Relaxed structures from a DFT study of one He atom in amorphous La2Si2O7

They can include metastable forms, forms that only their symmetry keeps from distorting, and reference structures, such as a clean host or a free molecule. Many lattices were held, and may come from another functional. Learned potentials proposed many of the starting structures, and made any amorphous part.

A cell of the film with one added He (1 He, 20 La, 70 O and 20 Si atoms), relaxed in r2SCAN+rVV10:
111
Lattice="11.8269 -0.1896 -0.4347 -0.1991 11.0832 0.3887 -0.4164 0.3654 11.9932" pbc="T T T"
La 5.829 4.281 0.128
O 10.53 5.81 0.516
O 3.506 3.757 0.778
O 0.689 4.018 0.804
O 4.876 6.543 0.948
La 11.52 1.143 1.281
La 7.742 9.978 1.305
Si 2.135 3.915 1.62
O 1.653 0.082 1.744
O 6.447 2.618 1.74
O 9.798 8.351 1.663
O 8.673 0.994 1.814
He 2.799 7.101 1.782
La 3.975 1.254 1.88
O 7.087 7.731 1.868
O 0.917 8.508 2.089
La 8.833 6.097 2.226
O 1.899 2.439 2.277
Si 5.81 6.848 2.268
Si 7.821 2.171 2.519
O 3.331 9.654 2.619
O 8.912 3.484 2.662
O 6.32 5.361 2.658
O 5.837 10.247 2.702
O 2.084 4.968 2.849
Si 1.673 9.745 2.824
O 10.914 10.383 3.04
Si 10.074 8.982 3.142
O 11.356 2.405 3.288
O 4.912 7.675 3.323
O 10.812 5.097 3.419
Si 4.71 9.292 3.382
Si 10.283 3.555 3.644
O 8.609 9.457 3.672
La 0.983 6.825 3.806
O 4.16 2.304 3.909
O 7.367 1.85 4.059
O 10.827 7.938 4.148
O 1.48 9.562 4.433
La 2.02 3.048 4.613
La 5.792 3.862 4.616
O 8.414 6.393 4.683
O 4.717 9.744 4.93
La 7.045 10.576 5.037
O 9.864 3.504 5.198
O 3.642 4.546 5.519
O 2.725 7.104 5.638
La 11.026 10.365 5.564
O 1.096 5.146 5.81
La 10.438 5.667 6.017
O 6.078 6.039 5.986
Si 7.517 6.812 5.973
Si 2.62 5.597 6.225
O 7.184 8.393 6.329
La 2.903 9.396 6.322
O 8.965 10.976 6.276
O 11.536 1.298 6.595
O 7.244 3.419 6.625
O 2.197 2.301 6.846
La 9.232 1.987 6.898
O 6.793 0.197 7.2
O 8.457 6.321 7.268
O 10.442 8.919 7.296
O 1.221 10.716 7.342
Si 1.22 1.167 7.504
O 3.876 11.079 7.629
Si 5.387 0.676 7.798
O 5.221 2.351 7.782
O 3.006 5.521 7.825
Si 6.518 3.358 8.042
O 10.287 4.04 7.987
La 5.119 6.857 7.998
O -0.077 6.908 8.248
La 8.318 9.486 8.258
Si 11.12 8.059 8.481
O 3.286 8.366 8.477
O 6.108 4.744 8.744
O 9.582 0.308 8.816
La 3.019 3.278 8.829
O 1.742 1.219 9.059
O 7.586 2.561 9.073
Si 11.302 3.749 9.213
O 6.931 7.725 9.316
O 5.195 0.381 9.422
O 1.023 4.366 9.539
O 9.887 7.738 9.534
La 8.443 5.649 9.559
O 11.241 2.191 9.671
La 1.823 6.756 9.704
O 0.464 8.964 9.808
La 2.664 10.228 9.868
Si 10.292 0.933 10.1
O 10.565 4.663 10.406
O 4.682 2.818 10.55
O 4.262 6.366 10.459
Si 7.755 2.41 10.735
Si 5.1 1.273 10.801
Si 6.965 8.046 10.936
O 9.183 1.72 11.071
O 8.039 9.217 11.203
O 6.677 1.291 11.304
O 7.585 3.887 11.292
O 5.471 8.663 11.291
O 2.831 8.41 11.355
Si 4.209 7.634 11.499
O 10.798 11.03 11.545
O 7.237 6.574 11.582
O 0.45 6.769 11.643
O 4.056 0.509 11.717
Si 11.276 5.43 11.692
La 10.848 8.607 11.698

A cell of the film with one added He (1 He, 20 La, 70 O and 20 Si atoms), relaxed in r2SCAN+rVV10:
111
Lattice="11.8269 -0.1896 -0.4347 -0.1991 11.0832 0.3887 -0.4164 0.3654 11.9932" pbc="T T T"
La 5.83 4.314 0.13
O 10.529 5.826 0.502
O 3.528 3.765 0.772
O 0.71 4.045 0.797
O 4.798 6.596 1.006
La 11.55 1.144 1.293
La 7.773 10 1.303
Si 2.158 3.947 1.61
O 6.459 2.636 1.735
O 9.832 8.373 1.658
O 1.681 0.073 1.759
O 8.697 1.019 1.819
La 4.002 1.288 1.88
O 7.084 7.75 1.851
O 1.043 8.456 1.994
La 8.839 6.118 2.219
O 1.913 2.469 2.274
Si 5.803 6.88 2.28
Si 7.834 2.194 2.515
O 3.411 9.679 2.532
O 6.319 5.388 2.65
O 8.919 3.511 2.661
O 5.895 10.278 2.709
O 2.131 5.024 2.818
Si 1.758 9.705 2.754
O 10.956 10.384 3.05
Si 10.1 8.993 3.144
O 11.364 2.423 3.287
O 10.822 5.116 3.413
O 4.959 7.718 3.375
Si 4.748 9.335 3.371
Si 10.293 3.577 3.642
O 8.643 9.479 3.683
La 1.027 6.859 3.808
O 4.173 2.333 3.905
O 7.376 1.876 4.055
O 10.846 7.939 4.143
O 1.567 9.434 4.35
La 2.035 3.078 4.606
La 5.807 3.888 4.616
O 8.408 6.42 4.678
O 4.698 9.838 4.902
La 7.052 10.61 5.037
O 9.871 3.526 5.197
O 3.66 4.556 5.525
La 10.993 10.397 5.565
O 2.778 7.115 5.676
O 1.117 5.173 5.801
La 10.437 5.702 6
O 6.08 6.057 5.99
Si 7.512 6.841 5.971
Si 2.64 5.605 6.236
O 7.166 8.421 6.319
La 2.914 9.413 6.31
O 8.956 11.013 6.287
O 11.528 1.316 6.597
O 7.248 3.441 6.632
O 2.188 2.334 6.841
La 9.241 2.019 6.916
O 6.782 0.217 7.187
O 8.458 6.364 7.267
O 10.425 8.946 7.291
O 1.218 10.751 7.264
Si 1.221 1.182 7.479
O 3.866 11.103 7.642
Si 5.384 0.699 7.796
O 5.221 2.375 7.785
O 3.013 5.512 7.839
Si 6.519 3.38 8.048
O 10.277 4.094 7.976
La 5.111 6.869 7.999
O -0.082 6.939 8.232
La 8.299 9.499 8.265
Si 11.114 8.087 8.47
O 3.293 8.385 8.477
O 9.557 0.306 8.828
La 3.01 3.28 8.841
O 6.115 4.767 8.751
O 1.741 1.207 9.032
O 7.591 2.583 9.077
Si 11.289 3.77 9.196
O 6.907 7.741 9.322
O 5.213 0.401 9.421
O 1.013 4.377 9.537
O 9.887 7.763 9.53
O 11.211 2.199 9.603
La 8.441 5.677 9.558
La 1.817 6.776 9.686
O 0.462 8.994 9.789
La 2.69 10.242 9.876
Si 10.285 0.946 10.094
O 10.551 4.651 10.412
O 4.233 6.375 10.501
O 4.694 2.836 10.55
Si 7.765 2.435 10.74
Si 5.117 1.293 10.802
Si 6.929 8.061 10.945
O 9.194 1.746 11.073
O 8.004 9.233 11.203
O 6.692 1.311 11.309
O 7.589 3.912 11.295
O 5.431 8.668 11.303
O 2.789 8.427 11.356
He 1.599 2.062 11.517
Si 4.163 7.65 11.535
O 10.813 11.056 11.538
O 7.21 6.588 11.586
O 0.43 6.775 11.598
O 4.071 0.526 11.712
Si 11.272 5.437 11.68
La 10.885 8.617 11.681

A cell of the film with one added He (1 He, 20 La, 70 O and 20 Si atoms), relaxed in r2SCAN+rVV10:
111
Lattice="11.8269 -0.1896 -0.4347 -0.1991 11.0832 0.3887 -0.4164 0.3654 11.9932" pbc="T T T"
La 5.858 4.291 0.156
O 10.644 5.787 0.586
O 0.873 4.06 0.716
O 3.656 3.664 1.008
O 4.811 6.581 1.003
La 11.547 1.101 1.302
La 7.761 9.979 1.3
Si 2.206 3.901 1.683
O 9.82 8.346 1.662
O 1.682 0.04 1.759
O 8.693 0.988 1.828
O 6.462 2.61 1.757
La 4.003 1.258 1.925
O 7.098 7.725 1.867
O 1.023 8.422 1.979
La 8.854 6.087 2.219
O 1.867 2.43 2.314
Si 5.815 6.854 2.284
Si 7.834 2.16 2.534
O 3.402 9.609 2.494
O 6.327 5.36 2.644
O 8.911 3.481 2.683
Si 1.756 9.663 2.734
O 5.878 10.246 2.699
O 2.122 4.986 2.877
O 10.951 10.353 3.05
Si 10.086 8.966 3.145
O 11.339 2.38 3.31
O 10.811 5.08 3.45
O 4.971 7.685 3.385
Si 4.731 9.297 3.356
Si 10.278 3.541 3.669
O 8.637 9.465 3.693
La 1.002 6.839 3.812
O 4.147 2.287 3.958
O 7.373 1.837 4.072
O 10.829 7.913 4.148
O 1.566 9.389 4.33
La 1.999 3.049 4.637
La 5.781 3.855 4.613
O 8.397 6.405 4.675
O 4.658 9.826 4.878
La 7.021 10.573 5.038
O 9.859 3.494 5.224
O 3.643 4.514 5.556
La 10.95 10.378 5.563
O 2.774 7.095 5.663
O 1.108 5.157 5.824
La 10.416 5.678 6.007
O 6.066 6.021 5.982
Si 7.491 6.816 5.962
Si 2.636 5.593 6.238
O 7.125 8.391 6.324
La 2.89 9.396 6.305
O 8.916 10.979 6.295
O 11.484 1.286 6.609
O 7.222 3.411 6.628
O 2.15 2.266 6.833
La 9.193 1.984 6.921
O 6.75 0.188 7.2
O 8.438 6.352 7.26
O 10.394 8.931 7.292
O 1.172 10.708 7.271
Si 1.17 1.135 7.491
O 3.832 11.089 7.648
Si 5.352 0.683 7.801
O 5.192 2.36 7.774
O 3.022 5.515 7.841
Si 6.495 3.357 8.045
O 10.156 4.083 8.03
La 5.123 6.859 8.005
O -0.088 6.941 8.209
La 8.28 9.475 8.271
Si 11.102 8.077 8.464
O 3.289 8.374 8.466
O 6.118 4.75 8.747
O 9.553 0.277 8.826
La 2.973 3.254 8.775
O 1.694 1.183 9.041
O 7.547 2.537 9.076
Si 11.242 3.753 9.189
O 6.918 7.712 9.345
O 5.172 0.406 9.428
O 0.94 4.36 9.38
La 8.449 5.639 9.539
O 9.883 7.733 9.527
O 11.183 2.189 9.629
La 1.823 6.787 9.64
O 0.451 8.991 9.774
La 2.667 10.24 9.886
Si 10.267 0.921 10.099
O 10.573 4.638 10.444
O 4.643 2.851 10.54
O 4.29 6.395 10.489
Si 7.731 2.401 10.737
Si 5.061 1.308 10.804
He 2.614 4.665 10.957
Si 6.966 8.036 10.965
O 9.148 1.688 11.072
O 8.043 9.213 11.206
O 6.634 1.312 11.325
O 7.588 3.884 11.287
O 2.82 8.424 11.344
O 5.48 8.664 11.343
O 0.441 6.793 11.542
Si 4.197 7.652 11.532
O 10.804 11.038 11.545
O 7.27 6.571 11.614
O 4.005 0.545 11.707
La 10.867 8.598 11.676
Si -0.482 5.621 12.114

A cell of the film with one added He (1 He, 20 La, 70 O and 20 Si atoms), relaxed in r2SCAN+rVV10:
111
Lattice="11.8146 0.2902 0.0813 0.3112 12.132 0.1225 0.0809 0.1179 11.0929" pbc="T T T"
Si 0.516 2.494 0.043
O 7.103 2.493 0.258
O 6.581 8.298 0.328
O 3.952 8.607 0.258
La 8.491 6.869 0.506
Si 5.184 7.502 0.561
O 10.915 11.238 0.7
O 11.18 1.853 0.751
O 9.97 8.813 0.777
La 3.4 3.115 1.023
Si 3.553 10.043 1.013
O 1.014 3.543 1.168
O 4.918 10.838 1.3
O 7.876 11.749 1.428
La 0.617 5.823 1.459
O 7.332 4.914 1.55
Si 6.962 3.333 1.692
He 10.013 3.906 1.696
La 0.873 11.944 1.949
O 5.473 2.845 2.122
O 3.168 5.222 2.194
O 5.047 7.212 2.169
O 2.785 9.726 2.435
La 5.683 0.385 2.596
O 2.931 1.173 2.573
O 1.315 7.506 2.675
La 9.582 10.446 2.651
O 8.001 2.809 2.844
O 8.312 7.654 2.764
Si 4.193 6.106 3.048
O 11.984 10.157 3.128
O 10.06 0.37 3.158
O 10.727 5.834 3.207
Si 1.491 8.963 3.248
O 6.856 9.896 3.405
O 5.344 5.188 3.836
La 7.897 5.488 3.856
Si 7.577 8.551 3.901
Si 2.763 0.452 4.029
O 3.612 7.025 4.226
O 1.636 11.858 4.226
O 4.369 11.604 4.323
La 4.659 9.196 4.371
O 6.815 0.58 4.604
La 9.13 1.707 4.59
Si 10.95 5.758 4.804
O 6.644 7.597 4.765
O 2.032 9.002 4.791
O 8.924 9.145 4.763
O 4.603 3.146 5.2
O 2.7 1.464 5.328
O 0.59 4.992 5.294
Si 5.281 4.608 5.379
O 9.663 4.888 5.356
O 10.865 7.328 5.438
O 6.846 4.424 5.775
Si 9.758 8.396 5.946
La 2.323 6.814 6.137
Si 6.441 0.525 6.175
Si 3.861 2.154 6.218
La 0.968 10.52 6.263
O 4.401 5.433 6.439
O 10.827 12.268 6.535
O 4.992 1.067 6.702
O 4.662 9.278 6.692
O 7.772 1.224 6.8
O 10.387 2.672 6.818
O 8.709 7.524 6.822
O 10.435 9.499 6.891
O 6.725 11.081 6.862
La 0.752 3.506 7.174
O 1.224 8.377 7.425
Si 10.893 1.288 7.534
O 3.146 2.73 7.535
La 8.429 3.971 7.578
O 0.651 1.185 7.744
Si 5.707 9.985 7.664
La 9.073 11.278 7.898
O 2.346 10.961 8.004
O 1.297 5.556 8.093
Si 7.851 7.597 8.22
O 6.903 8.956 8.224
O 10.463 5.193 8.291
O 7.175 6.154 8.383
O 3.353 6.919 8.638
La 11.253 7.556 8.666
O 10.035 0.849 8.828
La 5.061 5.175 8.791
O 6.46 3.23 8.858
La 2.925 0.598 8.996
O 5.089 10.693 8.986
La 2.435 9.131 9.303
Si 2.241 5.957 9.383
O 8.942 7.857 9.385
O 7.119 0.702 9.624
Si 10.486 4.587 9.813
O 11.668 9.646 9.78
O 9.241 3.59 9.92
O 11.892 3.698 9.868
Si 6.32 2.075 9.986
O 2.947 4.69 10.069
O 9.188 10.696 10.11
O 1.311 6.921 10.307
O 4.779 1.813 10.421
O 1.88 1.691 10.791
O 5.237 6.295 10.799
Si 10.548 10.096 10.837
La 6.815 10.679 10.799
O 10.593 5.824 10.864
La 9.202 1.183 11.033
O 2.589 10.91 11.133

A cell of the film with one added He (1 He, 20 La, 70 O and 20 Si atoms), relaxed in r2SCAN+rVV10:
111
Lattice="11.8146 0.2902 0.0813 0.3112 12.132 0.1225 0.0809 0.1179 11.0929" pbc="T T T"
Si 0.518 2.505 0.066
O 7.102 2.497 0.241
O 6.581 8.292 0.319
O 3.951 8.59 0.255
La 8.49 6.867 0.514
Si 5.188 7.492 0.56
O 10.895 11.237 0.714
O 11.169 1.879 0.778
O 9.957 8.815 0.786
La 3.412 3.123 1.029
Si 3.556 10.021 1.023
O 1.029 3.552 1.185
O 4.924 10.809 1.319
O 7.874 11.754 1.425
O 7.325 4.923 1.538
La 0.606 5.82 1.467
Si 6.98 3.336 1.675
La 0.862 11.942 1.96
O 5.499 2.841 2.128
O 3.172 5.23 2.191
O 5.057 7.213 2.17
O 2.783 9.688 2.439
La 5.675 0.381 2.591
O 2.949 1.178 2.576
O 1.276 7.481 2.735
La 9.572 10.447 2.658
O 8.054 2.827 2.802
O 8.317 7.653 2.777
Si 4.197 6.111 3.048
O 11.985 10.156 3.129
O 10.068 0.364 3.163
O 10.699 5.783 3.197
Si 1.483 8.952 3.264
O 6.861 9.896 3.409
O 5.344 5.192 3.836
La 7.9 5.482 3.85
Si 7.578 8.551 3.912
Si 2.767 0.455 4.029
O 3.613 7.031 4.224
O 1.639 11.861 4.218
O 4.369 11.602 4.328
La 4.661 9.198 4.375
O 6.808 0.601 4.594
La 9.132 1.714 4.577
Si 10.939 5.753 4.798
O 6.643 7.599 4.774
O 2.033 9.011 4.804
O 8.918 9.154 4.777
O 4.588 3.156 5.2
O 2.698 1.463 5.329
O 0.578 4.991 5.291
Si 5.278 4.612 5.379
O 9.649 4.906 5.374
O 10.863 7.335 5.404
O 6.842 4.418 5.771
Si 9.767 8.398 5.944
La 2.317 6.818 6.132
Si 6.438 0.535 6.166
Si 3.855 2.159 6.219
La 0.972 10.534 6.268
O 4.401 5.442 6.437
O 10.812 12.27 6.513
O 4.992 1.077 6.7
O 4.666 9.274 6.699
O 7.771 1.227 6.792
O 10.375 2.682 6.789
O 8.731 7.52 6.831
O 6.72 11.088 6.847
O 10.448 9.498 6.892
La 0.743 3.512 7.174
O 1.226 8.383 7.43
Si 10.875 1.297 7.504
O 3.138 2.729 7.538
La 8.428 3.979 7.574
O 0.636 1.186 7.7
Si 5.714 9.989 7.661
La 9.064 11.281 7.888
O 2.364 10.967 8.002
O 1.299 5.559 8.091
Si 7.86 7.601 8.22
O 6.923 8.969 8.215
O 10.467 5.194 8.309
O 7.173 6.163 8.377
O 3.353 6.92 8.644
La 11.256 7.561 8.671
O 10.016 0.868 8.802
O 6.453 3.227 8.846
La 5.062 5.178 8.787
La 2.927 0.608 9.004
O 5.1 10.695 8.987
La 2.449 9.132 9.299
Si 2.24 5.955 9.385
O 8.946 7.852 9.392
O 7.118 0.699 9.617
Si 10.483 4.577 9.828
O 11.67 9.64 9.8
O 9.239 3.578 9.915
O 11.895 3.696 9.882
He 0.689 11.919 9.926
Si 6.318 2.072 9.975
O 2.949 4.686 10.067
O 9.19 10.696 10.102
O 1.307 6.914 10.312
O 4.78 1.806 10.418
O 1.881 1.701 10.809
O 5.242 6.282 10.803
Si 10.539 10.094 10.846
La 6.819 10.676 10.801
O 10.581 5.8 10.896
La 9.201 1.193 11.028
O 2.603 10.898 11.146

A cell of the film with one added He (1 He, 20 La, 70 O and 20 Si atoms), relaxed in r2SCAN+rVV10:
111
Lattice="11.8146 0.2902 0.0813 0.3112 12.132 0.1225 0.0809 0.1179 11.0929" pbc="T T T"
Si 0.471 2.51 0.08
O 7.065 2.51 0.245
O 6.552 8.319 0.337
O 3.92 8.615 0.256
La 8.456 6.884 0.509
Si 5.157 7.518 0.563
O 10.885 11.254 0.694
O 11.115 1.908 0.815
O 9.953 8.82 0.771
La 3.377 3.116 1.037
Si 3.515 10.051 1.01
O 1.003 3.558 1.187
O 4.878 10.851 1.295
O 7.844 11.76 1.43
O 7.296 4.931 1.546
La 0.577 5.827 1.457
Si 6.947 3.345 1.684
La 0.832 11.957 1.957
O 5.467 2.846 2.136
O 3.151 5.223 2.191
O 5.017 7.224 2.17
O 2.749 9.728 2.431
La 5.651 0.383 2.6
O 2.905 1.183 2.586
La 9.549 10.44 2.645
O 1.276 7.506 2.678
O 8.023 2.833 2.811
O 8.297 7.67 2.771
Si 4.171 6.11 3.046
O 11.95 10.16 3.128
O 10.025 0.355 3.172
O 10.685 5.79 3.198
Si 1.457 8.964 3.246
O 6.816 9.899 3.4
He 11.784 2.795 3.849
O 5.325 5.197 3.834
La 7.882 5.488 3.85
Si 7.544 8.56 3.904
Si 2.734 0.452 4.037
O 3.582 7.022 4.225
O 1.607 11.857 4.226
O 4.339 11.603 4.328
La 4.624 9.196 4.367
O 6.782 0.603 4.603
La 9.104 1.713 4.584
Si 10.919 5.763 4.799
O 6.614 7.6 4.763
O 2.003 9.002 4.787
O 8.877 9.171 4.774
O 4.547 3.166 5.198
O 2.668 1.459 5.34
O 0.56 5.016 5.3
Si 5.259 4.613 5.376
O 9.638 4.9 5.373
O 10.822 7.346 5.391
O 6.825 4.404 5.757
Si 9.726 8.407 5.936
La 2.306 6.816 6.143
Si 6.412 0.538 6.176
Si 3.825 2.166 6.223
La 0.932 10.517 6.256
O 4.399 5.449 6.444
O 10.807 12.276 6.546
O 4.969 1.092 6.703
O 4.629 9.281 6.688
O 7.75 1.223 6.8
O 10.356 2.677 6.829
O 8.692 7.526 6.822
O 10.412 9.502 6.884
O 6.689 11.092 6.858
La 0.709 3.521 7.181
O 1.194 8.377 7.421
Si 10.863 1.295 7.549
O 3.105 2.742 7.539
La 8.4 3.981 7.575
Si 5.675 9.991 7.658
O 0.618 1.204 7.769
La 9.045 11.283 7.897
O 2.304 10.972 8.003
O 1.269 5.561 8.097
Si 7.823 7.601 8.213
O 6.877 8.962 8.211
O 10.435 5.202 8.315
O 7.145 6.158 8.369
O 3.32 6.925 8.644
La 11.222 7.565 8.664
O 10.004 0.85 8.839
O 6.426 3.237 8.845
La 5.031 5.182 8.798
La 2.861 0.613 9.008
O 5.053 10.692 8.982
La 2.406 9.141 9.298
Si 2.208 5.963 9.389
O 8.909 7.858 9.382
O 7.08 0.712 9.624
Si 10.447 4.584 9.833
O 11.634 9.661 9.768
O 9.204 3.582 9.915
O 11.857 3.702 9.895
Si 6.281 2.087 9.978
O 2.915 4.7 10.082
O 9.151 10.699 10.111
O 1.269 6.927 10.307
O 4.739 1.832 10.414
O 1.813 1.674 10.83
O 5.222 6.314 10.795
Si 10.519 10.109 10.832
La 6.778 10.695 10.794
O 10.541 5.807 10.901
La 9.166 1.204 11.042
O 2.551 10.914 11.128

A cell of the film with one added He (1 He, 20 La, 70 O and 20 Si atoms), relaxed in r2SCAN+rVV10:
111
Lattice="11.8146 0.2902 0.0813 0.3112 12.132 0.1225 0.0809 0.1179 11.0929" pbc="T T T"
Si 0.524 2.541 0.066
O 7.034 2.61 0.097
O 6.656 8.106 0.23
O 4.049 8.476 0.201
Si 5.254 7.335 0.517
La 8.632 6.828 0.608
O 10.129 8.795 0.746
O 10.941 11.29 0.656
O 11.179 1.951 0.839
La 3.478 3.184 0.969
Si 3.635 9.888 0.995
O 1.081 3.642 1.112
O 4.978 10.718 1.298
O 7.958 11.632 1.393
La 0.641 5.876 1.505
Si 7.048 3.239 1.632
O 7.466 4.814 1.749
La 0.968 11.955 1.834
O 5.56 2.821 2.144
O 5.174 7.111 2.147
O 3.113 5.32 2.196
O 8.164 2.33 2.406
O 2.886 9.451 2.399
O 2.946 1.242 2.491
La 5.774 0.328 2.556
La 9.71 10.372 2.614
O 8.295 7.828 2.799
O 0.293 9.825 2.832
Si 4.178 6.165 3.047
O 10.607 5.838 3.135
O 1.191 7.361 3.149
Si 1.539 8.915 3.269
O 10.482 12.388 3.326
O 6.813 10.043 3.476
Si 2.772 0.531 3.947
O 5.212 5.171 3.896
Si 7.564 8.722 3.946
La 7.651 5.712 3.976
O 1.656 11.909 4.137
O 3.66 7.155 4.196
O 4.37 11.676 4.261
La 9.207 1.64 4.492
He 7.014 3.071 4.455
La 4.634 9.305 4.491
O 6.856 0.561 4.583
Si 10.781 5.735 4.74
O 6.617 7.747 4.787
O 2.058 9.159 4.803
O 8.906 9.249 4.835
O 2.717 1.551 5.242
O 0.393 4.912 5.244
O 4.755 3.103 5.321
O 9.456 4.912 5.286
O 10.754 7.311 5.405
Si 5.074 4.682 5.469
La 1.992 6.826 5.817
Si 9.723 8.429 5.994
O 6.577 4.837 6.056
Si 6.468 0.52 6.151
Si 3.89 2.095 6.219
La 0.988 10.633 6.294
O 3.934 5.365 6.361
O 10.813 12.34 6.54
O 4.971 0.946 6.656
O 7.763 1.287 6.768
O 10.411 2.755 6.816
O 4.721 9.3 6.806
O 8.665 7.573 6.878
O 10.459 9.502 6.926
O 6.794 11.081 6.872
La 0.826 3.529 7.193
O 1.263 8.395 7.354
Si 10.879 1.366 7.545
O 3.164 2.623 7.547
La 8.416 4.013 7.573
O 0.651 1.192 7.724
Si 5.782 10.03 7.733
La 9.091 11.353 7.924
O 1.32 5.633 8.046
O 2.432 10.998 7.955
O 10.487 5.239 8.293
Si 7.896 7.633 8.334
O 6.979 9.026 8.348
O 7.187 6.215 8.524
O 6.41 3.173 8.71
La 5.078 5.197 8.681
O 3.44 6.929 8.731
La 11.319 7.596 8.704
O 10.023 0.94 8.847
La 2.958 0.608 9.041
O 5.149 10.745 9.042
La 2.581 9.115 9.19
Si 2.278 5.955 9.355
O 9.03 7.838 9.462
O 7.117 0.673 9.633
Si 10.507 4.601 9.799
O 11.785 9.702 9.756
Si 6.296 2.063 9.888
O 9.227 3.649 9.897
O 11.892 3.675 9.85
O 2.951 4.62 9.952
O 9.252 10.638 10.077
O 1.358 6.891 10.331
O 4.758 1.818 10.361
O 1.853 1.67 10.846
Si 10.641 10.12 10.801
La 6.899 10.56 10.803
O 10.658 5.792 10.9
O 5.229 6.067 10.854
La 9.171 1.26 11.135
O 2.655 10.792 11.156

A cell of the film with one added He (1 He, 20 La, 70 O and 20 Si atoms), relaxed in r2SCAN+rVV10:
111
Lattice="11.5944 0.433 0.0442 0.4232 11.7853 0.2698 0.0379 0.2659 11.5464" pbc="T T T"
O 1.767 0.673 0.111
O 2.52 7.487 0.208
O 5.33 1.498 0.412
Si 10.627 8.488 0.388
O 9.452 9.675 0.507
La 7.858 1.915 0.581
O 5.041 6.177 0.658
Si 4.411 2.757 0.792
Si 0.261 3.862 0.868
O 10.368 4.904 1.036
Si 6.131 4.998 1.117
O 1.458 4.904 1.281
Si 9.932 11.139 1.255
Si 1.724 1.397 1.526
O 3.114 2.286 1.72
La 6.939 9.864 1.698
O 0.529 2.494 1.812
O 5.171 3.828 1.8
O 10.895 7.769 1.799
O 4.469 10.719 1.938
O 8.488 11.581 1.953
O 7.059 5.703 2.224
O 8.521 3.014 2.392
O 11.021 10.827 2.353
La 1.685 7.104 2.458
O 1.63 0.336 2.712
La 9.522 6.135 2.951
O 8.029 8.309 3.104
He 5.314 0.86 3.224
O 3.55 8.439 3.294
Si 4.246 9.894 3.293
O 3.316 5.764 3.698
La 2.497 3.745 3.771
La 5.394 6.687 3.813
O 5.737 9.535 3.842
Si 8.481 3.079 3.987
O 0.233 5.139 4.013
O 0.913 8.429 4.102
O 6.963 2.615 4.523
La 10.774 10.122 4.49
Si 2.259 11.798 4.542
O 8.829 4.551 4.564
O 3.517 10.719 4.558
O 9.41 1.947 4.723
Si 8.144 8.502 4.738
O 4.314 2.972 4.973
O 2.06 1.386 5.103
O 9.533 7.729 5.088
O 0.956 11.158 5.205
O 6.08 5 5.27
O 8.151 10.049 5.285
Si 5.799 3.426 5.397
O 6.935 7.68 5.483
Si 0.308 5.264 5.632
La 2.302 8.502 5.871
La 7.695 0.69 6.081
O 1.366 3.999 6.074
La 11.238 1.862 6.172
O 1.081 6.568 6.176
La 5.706 9.764 6.332
O 5.872 11.947 6.253
O 10.585 5.486 6.585
La 8.141 5.799 6.639
O 10.334 11.552 6.717
La 3.793 1.38 6.908
O 6.028 2.802 6.908
O 11.856 9.455 6.916
O 4.283 7.686 6.991
O 3.184 10.478 7.404
Si 1.662 3.806 7.737
O 9.482 2.041 7.823
Si 11.123 10.616 7.768
O 0.791 2.445 7.988
O 3.254 3.568 8.019
O 5.964 5.859 8.056
La 11.224 7.418 8.134
Si 5.27 7.302 8.224
O 6.299 8.578 8.312
O 0.714 11.15 8.426
O 7.666 11.352 8.424
O 8.925 7.015 8.529
O 8.008 4.228 8.552
O 1.154 5.067 8.592
Si 2.349 10.9 8.706
O 10.271 9.826 8.853
O 2.44 0.514 9.025
O 5.086 0.993 9.046
Si 8.703 2.831 8.96
La 5.544 3.788 9.034
O 7.423 1.894 9.532
O 1.452 7.591 9.45
La 8.211 9.168 9.609
Si 7.009 12.233 9.601
O 4.601 7.2 9.77
O 2.542 9.918 10.038
La 0.097 1.497 10.087
O 9.537 3.195 10.306
La 2.414 5.548 10.546
La 8.883 5.691 10.515
Si 1.751 8.604 10.656
O 10.12 7.734 10.81
O 0.665 3.662 10.903
O 7.124 7.384 10.899
O 7 11.334 10.949
O 3.995 3.813 10.995
Si 5.515 7.624 11.114
La 4.337 11.575 11.192
O 9.881 0.766 11.446
O 6.913 4.525 11.408
O 0.39 9.152 11.375
O 5.348 9.153 11.579
